Calculated properties

[HSE06 hybrid DFT] MnCoAlB₂ (space group Amm2, orthorhombic), (010) face, t_film = 7.2 Å: calculated E_g = 0.0 eV